Calculations on AlIn6As6Sb in No. 160 with PBEsol+D3(BJ) (remark: doubtful: it includes the strain energy of another functional's geometry) yield an E_f of -0.13 eV per atom.
With PET-OMat-S (machine-learned potential), we obtain for PbCuH6 in No. 166 an E_f of 0.45 eV per atom.
Calculations on Ca2SbI in P3m1 with AM05 yield an E_f of -1.24 eV per atom.
Calculations on TiTaO4 in P2/c with PBEsol yield an E_f of -2.92 eV per atom.
With AM05, we obtain for Cd3PdGa3Sn2 in P-62m (remark: doubtful: it includes the strain energy of another functional's geometry) an E_f of -0.10 eV per atom.
With vdW-DF-C09, we obtain for Pb2CPNIBr in No. 6 (remark: doubtful: it includes the strain energy of another functional's geometry) an E_f of -0.39 eV per atom.
With r²SCAN, we obtain for TiTaHfCo6Si6 in No. 42 an E_f of -0.56 eV per atom.
Calculations on Ni3Pd3Co4 in No. 156 with HSE06 yield an E_f of -0.12 eV per atom.
Calculations on NiIrGe2 in P21/m with PET-OMat-S (machine-learned potential) yield an E_f of -0.18 eV per atom.
With r²SCAN, we obtain for ZnCd2Mg3S6 in No. 156 an E_f of -1.26 eV per atom.
Calculations on Ba3Sb2Si2 in No. 71 with r²SCAN yield an E_f of -0.70 eV per atom.
Calculations on MnV4 in No. 87 with HSE06 yield an E_f of 0.16 eV per atom.
Calculations on AlRhCo in No. 216 with PET-OMat-S (machine-learned potential) yield an E_f of -0.08 eV per atom.
With HSE06, we obtain for ZnCd2Mg2S5 in No. 1 (P1 order with 55% unlike pairs) an E_f of -1.10 eV per atom.
With BLYP, we obtain for Al4Co2AgRu in No. 139 (remark: doubtful: it includes the strain energy of another functional's geometry) an E_f of -0.41 eV per atom.
With PBEsol, we obtain for ZrTe in P-6m2 an E_f of -1.00 eV per atom.
With WC, we obtain for Au6TiY in No. 1 (P1 order with 67% unlike pairs) (remark: doubtful: it includes the strain energy of another functional's geometry) an E_f of -0.53 eV per atom.
Calculations on Al2B5N4As3 in Imm2 with PET-OMAD-S (machine-learned potential) yield an E_f of -0.26 eV per atom.
With HSE06, we obtain for Ti4Al3 in P6/mmm an E_f of -0.38 eV per atom.
With optB88-vdW, we obtain for SnPb4S3Te2 in No. 160 (remark: doubtful: it includes the strain energy of another functional's geometry) an E_f of -0.60 eV per atom.
Calculations on VAg3S3Te in No. 160 with PET-MAD-S 1.6 (machine-learned potential) yield an E_f of -0.43 eV per atom.
With LDA, we obtain for NaBCl4 in No. 63 an E_f of -1.44 eV per atom.
Calculations on Pb2TiCaO6 in No. 216 with PBEsol yield an E_f of -2.00 eV per atom.
Calculations on BaCa2ZnSnSiO8 in P3 with r²SCAN yield an E_f of -2.65 eV per atom.